First-principles data

crystal & space group & theory & remark & result & experimental value \\
\hline
SrCd2Ag3 & P6/mmm & MACE-MPA-0 (machine-learned potential) & - & arithmetic mean of the Voigt and Reuss shear moduli 22.37 GPa; aggregate Young's modulus Y (VRH) 57.97 GPa; elastic stiffness c11 72.74 GPa; elastic stiffness c12 28.48 GPa; elastic stiffness c13 34.53 GPa; elastic stiffness c33 89.58 GPa & - \\
rock-salt SrO & Fm-3m & LDA & - & arithmetic mean of the Voigt and Reuss shear moduli 64.41 GPa; aggregate Young's modulus Y (VRH) 160.3 GPa; elastic stiffness c11 210.8 GPa; elastic stiffness c12 51.17 GPa; elastic stiffness c44 55.79 GPa & shear modulus 58.1 GPa (298 K), Young's modulus 146.9 GPa (240 K, Hill average of single-crystal elastic constants), C11 173 GPa (NaCl type, single crystal, 298 K, adiabatic), C12 42.5 GPa (single crystal, 240 K), C44 59.5 GPa (single crystal, 200 K) \\
V2Mg2O7 & C2/m & PET-MAD-S 1.6 (machine-learned potential) & - & arithmetic mean of the Voigt and Reuss shear moduli 41.43 GPa; aggregate Young's modulus Y (VRH) 110.2 GPa; Poisson's ratio (Voigt–Reuss–Hill average) 0.330; longitudinal sound speed in the polycrystalline material 7.058 km s⁻¹; transverse wave speed c_T in a polycrystalline solid 3.557 km s⁻¹; elastic Debye temperature θ_D 517.2 K & - \\
ordered AlAs0.8Sb0.2 & I-4m2 & r2SCAN & - & arithmetic mean of the Voigt and Reuss shear moduli 41.88 GPa; aggregate Young's modulus Y (VRH) 105.1 GPa; elastic stiffness c11 135.6 GPa; elastic stiffness c12 26.81 GPa; elastic stiffness c13 52.27 GPa & - \\
Ru2VSi & P4/mmm & PET-OMAD-S (machine-learned potential) & - & arithmetic mean of the Voigt and Reuss shear moduli 127.6 GPa; aggregate Young's modulus Y (VRH) 330.1 GPa; elastic stiffness c11 418.6 GPa; elastic stiffness c12 180.0 GPa; elastic stiffness c13 203.8 GPa; elastic stiffness c33 386.2 GPa & - \\
TiNb2SiC4 & P3m1 & HSE06 & - & arithmetic mean of the Voigt and Reuss shear moduli 56.36 GPa; aggregate Young's modulus Y (VRH) 154.5 GPa; elastic stiffness c11 307.1 GPa; elastic stiffness c12 141.8 GPa; elastic stiffness c13 173.9 GPa; elastic stiffness c33 217.5 GPa & - \\
CuZrHf2N & P4/mmm & PET-OMat-S (machine-learned potential) & - & arithmetic mean of the Voigt and Reuss shear moduli 82.14 GPa; aggregate Young's modulus Y (VRH) 210.2 GPa; elastic stiffness c11 308.4 GPa; elastic stiffness c12 95.30 GPa; elastic stiffness c13 81.75 GPa; elastic stiffness c33 298.1 GPa & - \\
ZnRu3Si2 & P4/mmm & PET-MAD-S 1.6 (machine-learned potential) & - & arithmetic mean of the Voigt and Reuss shear moduli 110.3 GPa; aggregate Young's modulus Y (VRH) 282.0 GPa; elastic stiffness c11 380.9 GPa; elastic stiffness c12 143.4 GPa; elastic stiffness c13 126.8 GPa; elastic stiffness c33 351.8 GPa & - \\
ordered SnS0.25Se0.5Te0.25 & Cmmm & SevenNet-0 (machine-learned potential) & - & arithmetic mean of the Voigt and Reuss shear moduli 19.62 GPa; aggregate Young's modulus Y (VRH) 51.19 GPa; Poisson's ratio (Voigt–Reuss–Hill average) 0.304; longitudinal sound speed in the polycrystalline material 3.458 km s⁻¹; transverse wave speed c_T in a polycrystalline solid 1.834 km s⁻¹; elastic Debye temperature θ_D 200.5 K & - \\
ordered MgSi0.5Ge0.5O3 & C2/m & LDA & - & arithmetic mean of the Voigt and Reuss shear moduli 109.4 GPa; aggregate Young's modulus Y (VRH) 277.9 GPa; highest phonon frequency at q = 0 for the cell used in the calculation 797.9 cm^-1; Poisson's ratio (Voigt–Reuss–Hill average) 0.270; longitudinal sound speed in the polycrystalline material 8.516 km s⁻¹; transverse wave speed c_T in a polycrystalline solid 4.779 km s⁻¹ & - \\
ordered Al0.2In0.8P0.8Sb0.2 & P1 & PET-MAD-S 1.6 (machine-learned potential) & - & arithmetic mean of the Voigt and Reuss shear moduli 30.79 GPa; aggregate Young's modulus Y (VRH) 79.23 GPa; highest phonon frequency at q = 0 for the cell used in the calculation 403.6 cm^-1; In5P4Sb–Al5P4Sb mixing energy (I-4 endmembers as reference) 3.909 meV atom⁻¹; Poisson's ratio (Voigt–Reuss–Hill average) 0.287; empirical-model Hv 4.649 GPa & - \\
InSeO3F & P2_1/m & SevenNet-l3i5 (machine-learned potential) & doubtful: the cell is unstable against strain in DFT & arithmetic mean of the Voigt and Reuss shear moduli 20.32 GPa; aggregate Young's modulus Y (VRH) 55.55 GPa; Poisson's ratio (Voigt–Reuss–Hill average) 0.367; longitudinal sound speed in the polycrystalline material 4.598 km s⁻¹; transverse wave speed c_T in a polycrystalline solid 2.107 km s⁻¹; elastic Debye temperature θ_D 281.9 K & - \\
MgMo2Si2 & P4/mbm & PET-OMat-S (machine-learned potential) & - & arithmetic mean of the Voigt and Reuss shear moduli 99.05 GPa; aggregate Young's modulus Y (VRH) 248.6 GPa; elastic stiffness c11 275.7 GPa; elastic stiffness c12 109.3 GPa; elastic stiffness c13 108.6 GPa; elastic stiffness c33 321.2 GPa & - \\
Ba2Ag2S3O & Fmmm & MACE-MPA-0 (machine-learned potential) & - & arithmetic mean of the Voigt and Reuss shear moduli 23.94 GPa; aggregate Young's modulus Y (VRH) 62.62 GPa; highest phonon frequency at q = 0 for the cell used in the calculation 345.2 cm^-1; Poisson's ratio (Voigt–Reuss–Hill average) 0.308; longitudinal sound speed in the polycrystalline material 4.086 km s⁻¹; transverse wave speed c_T in a polycrystalline solid 2.152 km s⁻¹ & - \\
InSc2Y2N5 & Immm & PET-OMat-S (machine-learned potential) & - & arithmetic mean of the Voigt and Reuss shear moduli 110.8 GPa; aggregate Young's modulus Y (VRH) 271.0 GPa; Poisson's ratio (Voigt–Reuss–Hill average) 0.223; longitudinal sound speed in the polycrystalline material 7.380 km s⁻¹; transverse wave speed c_T in a polycrystalline solid 4.406 km s⁻¹; elastic Debye temperature θ_D 614.8 K & - \\
TaV2Ge6 & C222 & PET-OMat-S (machine-learned potential) & - & arithmetic mean of the Voigt and Reuss shear moduli 88.85 GPa; aggregate Young's modulus Y (VRH) 220.3 GPa; Poisson's ratio (Voigt–Reuss–Hill average) 0.240; longitudinal sound speed in the polycrystalline material 5.494 km s⁻¹; transverse wave speed c_T in a polycrystalline solid 3.215 km s⁻¹; elastic Debye temperature θ_D 426.4 K & - \\